Computed values

The 108 O atoms in amorphous In2O3 (defect-free, quenched sample 7) was studied in DFT (r2SCAN) (remark: not checked against measurements; a learned potential made the glass), where its mean initial-state O 1s binding-energy shift (of the 44 bonded to 3 In, relative to the mean of all) equals -0.20 eV and its mean initial-state O 1s binding-energy shift (of the 64 bonded to 4 In, relative to the mean of all) equals 0.14 eV.
An O atom (bonded to 2 In and 2 Ga; 3.93 Å from the defect) at an O vacancy (charge 0; the missing O was bonded to 4 In; nearest metals In at 1.8 Å, In at 2.0 Å, In at 2.4 Å, In at 2.6 Å and In at 3.3 Å) in amorphous In-Ga-O with In:Ga = 3:1 was studied in DFT (r2SCAN) (remark: such values missed their lab check; a learned potential made the glass; it may ionize in a larger cell), where its quadrupole coupling C_Q of ¹⁷O equals 3.17 MHz and its field-gradient asymmetry η equals 0.49.
Within ωB97M-V/SMD//B3LYP-D4, the aqueous oxidation of the Si-Si bond of SiH(OH)2-SiH3 (a cluster model of silicon) by H2O2 with HF (3 further explicit waters, etchant at 1 mol/L, its parts already together, multistep oxidation) (remark: this method missed its lab check) is found to have a Gibbs energy of the reactant complex relative to the separated reactants (25 °C) of 16.2 kJ/mol, a Gibbs energy of the intermediate relative to the separated reactants (adduct, 25 °C) of 64.3 kJ/mol, a Gibbs energy of the second transition state relative to the separated reactants (Si-O forms, Si-Si breaks, O-O breaks and 2 H transfers, 25 °C) of 91.6 kJ/mol and a Gibbs energy of the product complex relative to the separated reactants (25 °C) of -540.3 kJ/mol.
Within rev-vdW-DF2//r2SCAN+rVV10, the reaction O-Mn(iPr-amd)* + HCOOH → O-Mn(O2CH)* + HiPr-amd (co-reactant's ligand exchange; following O-H* + Mn(iPr-amd)2 → O-Mn(iPr-amd)* + HiPr-amd; the grafted Mn is bonded to one O and one OH of the surface; iPr-amd = N,N'-diisopropylacetamidinato) on OH-terminated α-cristobalite SiO₂(101), 4.9 single SiOH/nm² (1.63 nm² cell) (remark: r2SCAN+rVV10 missed its lab check on barriers; no saddle was found; the barrier from the intact adsorbed state is unknown) is found to have an overall barrier (largest rise from any state to a later one, desorption included) of 1.57 eV.
Within transition-state theory on RPBE//r2SCAN+rVV10, the reaction NH2(g) + H* → NH3(g) (abstraction by a radical) at a surface C atom on 4H-SiC(0001̄) with hydrogen surface termination (0.98 nm² cell) (remark: r2SCAN+rVV10 missed its lab check on barriers) is found to have a log10 of the rate of crossing the barrier in s⁻¹ (from the gas at 1 Torr, per free site, 1100 °C) of 4.1, a log10 of the rate of crossing the barrier in s⁻¹ (from the gas at 1 Torr, per free site, 1350 °C) of 4.2 and a log10 of the rate of crossing the barrier in s⁻¹ (from the gas at 1 Torr, per free site, 1600 °C) of 4.4.
An In atom (bonded to 5 O; 3.34 Å from the defect) at an O vacancy holding one H (charge +1; as H on metal; the missing O was bonded to 3 In and 1 Ga; nearest metals In at 2.5 Å, In at 2.5 Å, In at 2.7 Å, Ga at 2.7 Å and In at 3.0 Å) in amorphous In-Ga-O with In:Ga = 1:1 was studied in DFT (r2SCAN) (remark: not checked against measurements; a learned potential made the glass; includes a lasting rearrangement of the glass; without the cell's charged background, about 0.2 eV higher per unit of positive charge; with the core hole its sign may differ), where its initial-state In 1s binding-energy shift (relative to its element's mean in the defect-free film) equals 0.27 eV and its initial-state In 1s binding-energy shift (relative to the same atom without the defect) equals 0.56 eV.
the transition state of the gas-phase protolysis Rh(CH2CHCHCH2)Cp + PH3 → Rh(CH2CHCHCH2)(PH2) + CpH (singlet path) was studied in ωB97X-D3(BJ), where its magnitude of the imaginary frequency equals 1223 cm-1 and its total Hirshfeld charge on the first reactant's atoms equals 0.01 e.
Within HSE06 ΔSCF on r2SCAN+rVV10 geometries, an O atom (in C5CrO5; bonded to C, and to Hf of the surface; one of 2 alike) of the adsorbed product of the step Cr(CO)6 → Cr(CO)5* + CO on surface-hydroxylated m-HfO₂(1̄11) (2.3 OH_t and 2.3 OH_br per nm²) (coverage 0.76 per nm²) (remark: its lab check passed, but had no case like this; the product may have lower forms; less sure, as electrons probably drifted into a level that the hole pulls down) is found to have a core-level O 1s binding energy (from the vacuum level of the adsorbate-free surface, calibrated to one measured line) of 538.55 eV and a core-level O 1s binding-energy shift (relative to the substrate's own line) of 3.35 eV.